Computed values

- hexagonal tungsten silicide (P6_222), +2.4% biaxial strain in the (0001) plane: SevenNet-l3i5 (machine-learned potential) elastic strain energy 9.135 meV/atom, mean in-plane stress σ∥ (positive = tensile) 4.027 GPa
- Li2MnCoP2 (P-4m2), -0.5% biaxial strain in the (001) plane: MACE-MPA-0 (machine-learned potential) elastic strain energy 0.325 meV/atom, mean in-plane stress σ∥ (positive = tensile) -0.797 GPa
- CSi7 (R3), +1.6% biaxial strain in the (0001) plane: Tersoff (force field) elastic strain energy 4.695 meV/atom, mean in-plane stress σ∥ (positive = tensile) 2.994 GPa
- Sn3PbO4, isolated sheet, +0.8% uniaxial strain in its plane, at right angles to a shortest lattice vector: PET-MAD-S 1.6 (machine-learned potential) elastic strain energy 0.544 meV/atom, in-plane uniaxial stress (+ tensile, − compressive) 0.619 N/m
- ordered In0.5Ga0.5P0.25Sb0.25As0.5 (C2), +1.5% uniaxial strain along [010]: SevenNet-0+D3(BJ) (machine-learned potential) elastic strain energy 0.811 meV/atom, σ_uniaxial (tensile > 0) 0.679 GPa
- YInSc5N7 (Cm), -1% biaxial strain in the (001) plane: DFT (PBEsol) elastic strain energy 3.332 meV/atom, mean in-plane stress σ∥ (positive = tensile) -4.408 GPa
- TiWRu2 (P4/mmm), -3% biaxial strain in the (001) plane: MACE-MPA-0 (machine-learned potential) elastic strain energy 34.94 meV/atom, mean in-plane stress σ∥ (positive = tensile) -13.21 GPa
- ordered W0.5Mo0.5S2, isolated sheet, +1.5% uniaxial strain in its plane, at right angles to a shortest lattice vector: r2SCAN meta-GGA elastic strain energy 2.768 meV/atom, in-plane uniaxial stress (+ tensile, − compressive) 1.997 N/m
- FePd2Pt (Pmmm), +0.8% uniaxial strain along [010]: EAM (force field) elastic strain energy 0.323 meV/atom, σ_uniaxial (tensile > 0) 0.942 GPa
- ordered W0.5Mo0.5O3 (P2_1), +2% biaxial strain in the (001) plane: SevenNet-0 (machine-learned potential) elastic strain energy 7.175 meV/atom, mean in-plane stress σ∥ (positive = tensile) 3.970 GPa
- alpha-Si3N4 (P31c), -1.5% uniaxial strain along [0001]: PET-MAD-S 1.6 (machine-learned potential) elastic strain energy 2.966 meV/atom, σ_uniaxial (tensile > 0) -6.072 GPa
- silicon(IV) oxide (Cc), +1% uniaxial strain along [010]: PBEsol+D3(BJ) elastic strain energy 0.216 meV/atom, σ_uniaxial (tensile > 0) 0.548 GPa
- Li2TaNbO6 (R-3), -3% uniaxial strain along [11-20]: PET-MAD-S 1.6 (machine-learned potential) elastic strain energy 6.459 meV/atom, σ_uniaxial (tensile > 0) -6.528 GPa
- Ta2NbGe6 (C222), +2% biaxial strain in the (010) plane: PET-OMat-S (machine-learned potential) elastic strain energy 12.76 meV/atom, mean in-plane stress σ∥ (positive = tensile) 6.102 GPa
- Ga4Se3S (P3m1), +2% biaxial strain in the (0001) plane: PET-OMat-S+D3(BJ) (machine-learned potential) elastic strain energy 6.590 meV/atom, mean in-plane stress σ∥ (positive = tensile) 2.148 GPa
- SbInSe2Te, isolated sheet, +1% biaxial strain in its plane: PET-OMAD-S (machine-learned potential) elastic strain energy 1.485 meV/atom, mean in-plane stress (σxx + σyy)/2 (negative in compression) 0.809 N/m